Calculated properties

According to r2SCAN+rVV10, Ge2Bi2S2Te3 (space group R3m, rhombohedral) (+1.6% equibiaxial strain in (0001), other strain components zero) has a directionally averaged hole effective mass (harmonic mean) of 0.485 m₀, a strain energy per atom of 4.327 meV per atom and a half-trace of the in-plane stress tensor (compression negative) of 1.593 GPa.